Calculated properties

A (101̄)-oriented surface of Hf2 Mg3 N6 Zr1 (C2/m) (Hf2 Mg3 N6 Zr1 termination above Hf2 Mg3 N6 Zr1, from the bulk band edges) was studied in HSE06, where its IP equals 4.70 eV.